GGA-PBEsol run on MnFeCo2As2 [Pmc21] finished: atomic volume = 12.1 Å^3/atom